Simulation summary

r²SCAN+rVV10 run on a free-standing (001) film of 5 cation layers cut from tetragonal (P42/nmc) ZrO2, indexed on a 3.6 × 3.6 × 5.2 Å cell, bare (remark: the same calculation in HSE06 missed its lab check; the k-mesh can miss a band edge) finished: IE from the bulk valence band edge (two-face mean) = 8.07 eV
HSE06 on r²SCAN geometries run on amorphous In-Ga-Zn-O (In:Ga:Zn = 1:1:4), O atom (bonded to 4 Zn at 1.97 to 2.03 Å), defect-free, quenched sample 3 (remark: such values missed their lab check; a learned potential made the glass) finished: C_Q (e²qQ/h) of ¹⁷O = -2.91 MHz
HSE06 on r²SCAN+rVV10 geometries run on polar orthorhombic HfO2 (space group 29) with a cation-site Ce fraction of 9.38%, stress-free, one quasi-random Hf29Ce3O64 cell, uniform polarization reversal with oxygen crossing the cation planes, through Pbcm (remark: not checked against measurements) finished: energy barrier for polarization reversal = 192.7 meV per formula unit
r²SCAN + Landauer transport run on the rock-salt TiN(001) / C11b MoSi2(110) junction, listed from the bottom up, matched at 12:6 surface cells, strained by up to 2%, each crystal's close-packed rows turned from the last one's by 3° (remark: this method missed its lab check on sharp joins of pure metals; an idealized interface; sensitive to the cell, as the crystal has few channels) finished: area-normalized resistance = 8.19 fΩ m², mean electron reflection coefficient for incidence from the bottom TiN layer = 93.3 %, R̄ for electrons incident from the upper MoSi2 = 30.9 %, G/A (Landauer) = 0.07585 ×10¹⁵ S/m²
r²SCAN run on pristine Si(100) in the p(2×2) buckled-dimer reconstruction after an uptake of 6.8 F atoms nm⁻², recoil ejection of F from the surface, kick along the outward normal to the F atom, which has 1 F-Si bond to the surface and is outermost, 1.18 nm² cell at 0 K (remark: this method missed its lab check on differences between elements' cohesive energies) finished: vertical dissociation energy for removing a neutral fluorine atom at fixed geometry = 5.72 eV
LAK on r²SCAN geometries run on amorphous In-Zn mixed oxide with a molar In-to-Zn ratio of 1:5, O atom (bonded to 4 Zn; 2.79 Å from the defect) at an O vacancy holding one H (charge -1; as H on metal; the missing O was bonded to 4 Zn; nearest metals Zn at 1.8 Å, Zn at 1.9 Å, Zn at 2.2 Å, Zn at 2.8 Å and Zn at 3.4 Å) (remark: such values missed their lab check; a learned potential made the glass; it may ionize in a larger cell; metals trap two of the electrons, and in HSE06 such forms are almost never as stable as charge +1) finished: C_Q (e²qQ/h) of ¹⁷O = -1.71 MHz
rev-vdW-DF2 run on coherently strained Pt on Pd(100) (remark: the same calculation in r2SCAN+rVV10 missed its lab check on wetting; the program warned about an electronic state) finished: −E_ads per atom for the first monolayer, relative to free atoms (positive = bound) = 5.80 eV
r²SCAN ΔSCF on HSE06 geometries run on SiO2 on Si(001) (model 3), mean line of the regular Si atoms inside the Si in a stack (remark: one small model of the interface) finished: E_B(Si 2p) relative to E_VBM(Si), calibrated to one measured peak = 99.28 eV